First-principles data

| Compound | Space group | System | Functional | EA [eV] |
|---|---|---|---|---|
| orthorhombic MgZnS2(0 1 0) surface | Pmc21 | film 13.5 angstroms in thickness | sX-LDA | 3.44 |
| orthorhombic SrO3(1 0 0) surface | Aea2 | film 8.8 angstroms in thickness | HSE12 | 0.72 |